| compound | case | theory | remark | result |
|---|---|---|---|---|
| In-Ga-Zn oxide (amorphous, 2:2:1 metal atomic ratio) | Ga atom (bonded to 4 O at 1.81 to 1.86 Å), defect-free, quenched sample 1 | LAK on r2SCAN geometries | such values missed their lab check; a learned potential made the glass; the sign means little, as η is near 1 | quadrupole coupling C_Q of ⁷¹Ga 18.1 MHz |
| amorphous In-Ga oxide (In:Ga = 3:1) | Ga atom (bonded to 4 O; 2.95 Å from the defect) at an O vacancy holding one H (charge +1; as H on metal; the missing O was bonded to 2 In and 1 Ga; nearest metals Ga at 1.8 Å, In at 2.6 Å, In at 2.6 Å, Ga at 2.9 Å and In at 3.6 Å) | LAK on r2SCAN geometries | such values missed their lab check; a learned potential made the glass; the sign means little, as η is near 1 | quadrupole coupling C_Q of ⁷¹Ga -9.5 MHz |
| amorphous In-Ga-Zn oxide (In:Ga:Zn = 2:1:1) | Ga atom (with a share of the trapped electrons; neighbours O at 1.84, 1.87 and 1.93 Å; nearest metal In at 2.81 Å; 1.62 Å from the defect) at an O vacancy (charge 0; the missing O was bonded to 2 In and 1 Ga; nearest metals Ga at 1.6 Å, In at 1.9 Å, In at 2.6 Å, Zn at 2.7 Å and Zn at 2.9 Å) | HSE06 on r2SCAN geometries | such values missed their lab check; a learned potential made the glass | quadrupole coupling C_Q of ⁷¹Ga 14.4 MHz; field-gradient asymmetry η 0.83 |
| underdense amorphous InGaZnO₄ of density 4.75 g/cm³ | Ga atom (bonded to 4 O at 1.81 to 1.91 Å) (the lower in coupling of 2 such), defect-free, quenched sample 1 | r2SCAN with semicore states | such values missed their lab check; a learned potential made the glass | quadrupole coupling C_Q of ⁷¹Ga -23.0 MHz |
| In-Ga-Zn oxide (amorphous, 2:1:2 metal atomic ratio) | Ga atom (bonded to 4 O; to 5 O without the defect; 2.14 Å from the defect) at an O vacancy (charge +2; the missing O was bonded to 1 Ga and 3 Zn; nearest metals Ga at 2.1 Å, Zn at 2.2 Å, Zn at 2.3 Å, Zn at 2.7 Å and Zn at 3.2 Å) | r2SCAN meta-GGA | such values missed their lab check; a learned potential made the glass; includes a lasting rearrangement of the glass | quadrupole coupling C_Q of ⁷¹Ga -17.6 MHz; field-gradient asymmetry η 0.25 |
| In-Ga-Zn oxide (amorphous, 2:3:1 metal atomic ratio) | Ga atom (bonded to 4 O; 3.21 Å from the defect) at interstitial H (charge -1; as a hydroxyl; nearest metals Ga at 2.5 Å, In at 2.5 Å, Ga at 2.6 Å, Ga at 3.0 Å and Ga at 3.0 Å) | LAK on r2SCAN geometries | such values missed their lab check; a learned potential made the glass; it may ionize in a larger cell; metals trap two of the electrons, and in HSE06 such forms are almost never as stable as charge +1 | quadrupole coupling C_Q of ⁷¹Ga 10.1 MHz |
| amorphous-phase Ga₂O₃ | Ga atom (bonded to 4 O at 1.81 to 1.93 Å) (the lower in coupling of 2 such), defect-free, quenched sample 2 | r2SCAN meta-GGA | such values missed their lab check; a learned potential made the glass; the sign means little, as η is near 1 | quadrupole coupling C_Q of ⁷¹Ga -19.7 MHz; field-gradient asymmetry η 0.97 |
| amorphous In-Ga-Zn oxide (In:Ga:Zn = 3:2:1) | Ga atom (bonded to 4 O; 2.87 Å from the defect) at interstitial H (charge -1; as H on metal; nearest metals Zn at 1.8 Å, In at 1.9 Å, Ga at 2.9 Å, Zn at 3.1 Å and In at 3.1 Å) | HSE06 on r2SCAN geometries | such values missed their lab check; a learned potential made the glass; usually not the lowest form at this charge | quadrupole coupling C_Q of ⁷¹Ga 29.4 MHz |
| amorphous In-Ga-Zn oxide (In:Ga:Zn = 1:3:2) | Ga atom (neighbours O at 1.84, 1.85 and 1.88 Å; H at 1.54 Å; nearest metal Ga at 3.02 Å; 1.54 Å from the defect) at interstitial H (charge -1; as H on metal; nearest metals Ga at 1.5 Å, Zn at 2.5 Å, In at 2.5 Å, Ga at 3.0 Å and Zn at 3.4 Å) | HSE06 on r2SCAN geometries | such values missed their lab check; a learned potential made the glass; usually not the lowest form at this charge | quadrupole coupling C_Q of ⁷¹Ga -23.6 MHz; field-gradient asymmetry η 0.53 |
| amorphous In-Ga mixed oxide with a molar In-to-Ga ratio of 1:2 | Ga atom (neighbours O at 1.83, 1.87 and 1.88 Å; H at 1.59 Å; nearest metal In at 2.86 Å; 1.59 Å from the defect) at an O vacancy holding two H (charge +2; as one H on metal and a hydroxyl; the missing O was bonded to 1 In and 2 Ga; nearest metals Ga at 1.8 Å, In at 2.1 Å, Ga at 2.2 Å, In at 3.3 Å and Ga at 3.6 Å) | r2SCAN meta-GGA | such values missed their lab check; a learned potential made the glass; the structure isn't a minimum in HSE06 | quadrupole coupling C_Q of ⁷¹Ga -19.6 MHz; field-gradient asymmetry η 0.44 |
| amorphous Ga-Zn mixed oxide with a molar Ga-to-Zn ratio of 5:1 | Ga atom (with a share of the trapped electrons; neighbours O at 1.85, 1.97 and 2.01 Å; nearest metal Ga at 2.58 Å; 1.45 Å from the defect) at an O vacancy (charge 0; the missing O was bonded to 3 Ga; nearest metals Ga at 1.4 Å, Ga at 1.5 Å, Ga at 2.1 Å, Ga at 3.2 Å and Ga at 3.3 Å) | HSE06 on r2SCAN geometries | such values missed their lab check; a learned potential made the glass | quadrupole coupling C_Q of ⁷¹Ga -30.5 MHz; field-gradient asymmetry η 0.25 |
| amorphous In-Ga-Zn oxide (In:Ga:Zn = 1:4:1) | Ga atom (bonded to 4 O; 3.65 Å from the defect) at an O vacancy holding one H (charge +1; as H on metal; the missing O was bonded to 1 In and 2 Ga; nearest metals Ga at 1.7 Å, Ga at 1.9 Å, In at 2.2 Å, Ga at 3.4 Å and In at 3.4 Å) | HSE06 on r2SCAN geometries | such values missed their lab check; a learned potential made the glass | quadrupole coupling C_Q of ⁷¹Ga 13.6 MHz |
| In-Ga-Zn oxide (amorphous, 1:2:1 metal atomic ratio) | Ga atom (bonded to 4 O; 3.29 Å from the defect) at interstitial H (charge -1; as H on metal; nearest metals Zn at 1.7 Å, Ga at 1.9 Å, Ga at 2.5 Å, Ga at 2.8 Å and Zn at 3.1 Å) | r2SCAN meta-GGA | such values missed their lab check; a learned potential made the glass; usually not the lowest form at this charge; includes a lasting rearrangement of the glass | quadrupole coupling C_Q of ⁷¹Ga -11.5 MHz; field-gradient asymmetry η 0.78 |
| amorphous Ga-Zn mixed oxide with a molar Ga-to-Zn ratio of 1:2 | Ga atom (bonded to 4 O; 3.80 Å from the defect) at interstitial H (charge -1; as a hydroxyl; nearest metals Ga at 2.3 Å, Zn at 2.3 Å, Zn at 2.4 Å, Zn at 2.6 Å and Zn at 2.7 Å) | HSE06 on r2SCAN geometries | such values missed their lab check; a learned potential made the glass; metals trap two of the electrons, and in HSE06 such forms are almost never as stable as charge +1; includes a lasting rearrangement of the glass | quadrupole coupling C_Q of ⁷¹Ga 27.4 MHz |